[transition-state theory on PBEsol with r2SCAN+rVV10's prefactor] isolated Cu adatom at an In-alloyed B-type step edge on Cu(111) (In in alternate edge sites) (remark: the same calculation in r2SCAN+rVV10 missed its lab check on barriers; the adatom is metastable, as it's lower once it enters or rearranges the surface; the added element's arrangement is assumed; the prefactor is assumed, and may be tenfold off; only a scale, as the barrier is under 3 kT): kex,down per path (T = 25 °C) = 1.6e+11 s⁻¹, kex,down per path (T = 100 °C) = 2.7e+11 s⁻¹, kex,down per path (T = 250 °C) = 4.7e+11 s⁻¹, kex,down per path (T = 400 °C) = 6.5e+11 s⁻¹